O_i near the a-HfO$_{2}$/a-In$_{2}$O$_{3}$ interface, 0.0 Å inside amorphous HfO$_{2}$ from interface 1, 1×Hf + 2×O bonding in charge state +2, 2×Hf + 1×In in charge state -2
functional: HISS
remark: one site in one model; shallow levels aren't counted
stable charge state at the VBM of amorphous In$_{2}$O$_{3}$: 2 e
thermodynamically stable charge state for E$_{F}$ at the a-In$_{2}$O$_{3}$ CBM: -2 e